Calculated properties

CrAl7 (space group Fm-3m), neutral chromium-site vacancy (VCr), 32-atom cell, Al-rich
functional: GGA-PBEsol
defect formation energy: 0.24 eV

SbVO4 (space group I4_1md), neutral antisite vanadium on the antimony sublattice, 24-atom cell
functional: HSE
remark: doubtful: the run may have ended in a false, metastable or unconverged electronic or spin state
theoretical gap between filled and empty levels: 0.000 eV

Pd3CuIn2 (space group P4/mmm), (110) face, 9.2 Å film
functional: r²SCAN
work function: 4.61 eV

BaPd4Ge4 (space group I4/m), (001) face, 9.5 Å film
functional: HSE
density of states within about 0.2 eV of the Fermi level: 0.406 states/eV per atom

Co3PtNi2 (space group I4_1/amd)
functional: r²SCAN
density of states within about 0.4 eV of the Fermi level: 0.809 states/eV per atom
spin polarisation near the Fermi level: -68.50 %
shear modulus (Hill average): 108.0 GPa
Young's modulus (Hill average): 279.0 GPa
elastic constant C11: 313.4 GPa
elastic constant C12: 149.9 GPa

La5Ir2Zn5, (100) film, about 12 Å thick (on the ordered crystal's own axes)
functional: SG4
work function: 2.55 eV

Mn3Ni2 (space group P4/mmm), (101) face, 10.8 Å film
functional: r²SCAN
theoretical band gap: 0.00 eV

LaFe2Si (space group R-3m), (11-20) face, 6.1 Å film
functional: PET-OMat-S (machine-learned potential)
surface energy: 1.48 J/m2

RbNdS2 (space group R-3m), (11-20) face, 4.1 Å film
functional: r²SCAN
surface energy: 0.54 J/m2

VCoSi (space group F-43m)
functional: GGA-PBEsol
remark: doubtful
mean electronic relative permittivity: 28.16
long-wavelength refractive index (mean over directions): 5.306

SrGa6 (space group P4/nbm), (101) face, 4.8 Å film
functional: HISS
theoretical band gap: 0.00 eV

V2Ru4GaSi (space group P42/mmc)
functional: PBEsol+DMFT
largest lasting moment of a d shell in the paramagnet: 0.317 μB
largest instantaneous moment of a d shell: 1.806 μB
mass enhancement of the quasiparticles: 1.300

CuO (space group P42/mmc), Nb substituting for Cu, 1 in 16
functional: r²SCAN
lattice constant a: 2.897 Å
lattice constant c: 5.220 Å
mean distance from the doped site to its 4 nearest neighbours: 2.010 Å
change in volume per atom: 0.245 %

ordered GaSe0.375S0.625 (space group P3m1), neutral antisite sulfur on the selenium sublattice (SSe) (site 3 of 3), 48-atom cell, from the pure elements
functional: r²SCAN+rVV10
remark: doubtful: it includes the strain energy of another functional's geometry
defect formation energy: -0.35 eV

TiTe2 (space group R-3m)
functional: r²SCAN+D3(BJ)
density of states within about 0.4 eV of the Fermi level: 0.457 states/eV per atom

SnHfSi2O7 (space group C2)
functional: SevenNet-l3i5 (machine-learned potential)
shear modulus (Hill average): 54.48 GPa
Young's modulus (Hill average): 142.3 GPa
Poisson's ratio (Hill average): 0.306